Simulation summary

Crystal  Symmetry  Method  Remark  Total energy with respect to the P6̄m2 structure [meV per atom]
Ta1 Ti1  R3̄m, #166  PW91  doubtful: it includes the strain energy of another functional's geometry  -8.81